Q: What does r2SCAN give for an isolated sheet of Pt<sub>3</sub>TeSe<sub>5</sub> (remark: doubtful)?
A: The electron affinity is 4.47 eV.

Task: estimate the HSE06 result for the (100) facet of monoclinic Rb<sub>2</sub>ZnAsH (P2<sub>1</sub>/m) (thickness t = 13.4 Å).
Answer: electron affinity 0.75 eV